Simulation summary

1. hydroxylated α-Al2O3(0001), with 15.3 bridging OH per nm², Al atom (in CH2Al; bonded to C, and to 3 O of the surface) of the adsorbed product of the step O-AlMe2* → O-Al(CH2)* + CH4 (earlier: AlMe3 monomer binds at O-H and loses Me as CH4), coverage 0.73 per nm²: HSE06 ΔSCF on r²SCAN+rVV10 geometries (remark: its lab check passed, but had no case like this; its calibration, in a metal, may not carry over; the product may have lower forms) core-level Al 2p3/2 binding energy (from the vacuum level of the adsorbate-free surface, calibrated to one measured line) 76.60 eV